DFT results

DD-PBE0 run on H at an interstitial site in amorphous InGaZnO4 formed by cooling at 3 K/ps, mean over samples (remark: a learned potential made the glass; not checked against measurements) finished: transition level below conduction band (+1/-1, between each charge's most stable site, counting only the hydride at -1) = -0.48 eV